Computed values

- rhombohedral ordered PbSn$_{0.5}$Si$_{0.5}$O$_3$ (R-3): PW91 (remark: doubtful: it includes the strain energy of another functional's geometry) alloy formation enthalpy from the R3c parent compounds PbSnO$_3$ and PbSiO$_3$ -18.70 meV atom⁻¹